Simulation summary

Within BEEF-vdW on rescaled rev-vdW-DF2 geometries, carbon incorporated at one Sc lattice site 4.8 Å beneath the ScSi(010) surface (Sc-terminated) (axes c < a < b, C relaxes off the site) (remark: the same calculation in rev-vdW-DF2 missed its lab check on pure metals; run without spin, though it may be magnetic; metastable, as the impurity lies lower away from the site) is found to have a formation energy of substitutional C at the Sc site with respect to CH4(g) − 2 H2(g) and Sc(s) of 6.06 eV.
Within rev-vdW-DF2, P in place of one Ru atom in the top plane of the Ru(0001) surface (remark: this method missed its lab check on pure metals) is found to have a P-on-Ru defect formation energy E_f (chemical potentials: gas-phase PH3 − 3/2 H2 for P, elemental solid for Ru) of -1.70 eV and a segregation energy ΔE_seg referenced to a like site 4.2 Å beneath the surface (negative values favour this site) of -1.96 eV.
P in place of one Si atom in the top plane of the Si-terminated C49-TiSi2(021) surface (axes a < c < b) was studied in RPBE on rescaled rev-vdW-DF2 geometries (remark: the same calculation in rev-vdW-DF2 missed its lab check on pure metals; the real surface would probably be partly covered by its own adatoms), where its P-on-Si defect formation energy E_f (chemical potentials: gas-phase PH3 − 3/2 H2 for P, elemental solid for Si) equals -0.96 eV and its segregation energy ΔE_seg referenced to a like site 5.4 Å beneath the surface (negative values favour this site) equals -0.86 eV.
Within r2SCAN+rVV10 on rescaled rev-vdW-DF2 geometries, In in place of one Rh atom 2.2 Å below the Rh(111) surface (remark: the same calculation in rev-vdW-DF2 missed its lab check on pure metals; the slab may have a lower magnetic state) is found to have an In-on-Rh defect formation energy E_f (chemical potentials: gas-phase InH3 − 3/2 H2 for In, elemental solid for Rh) of -2.56 eV and a segregation energy ΔE_seg referenced to a like site 4.3 Å beneath the surface (negative values favour this site) of -0.28 eV.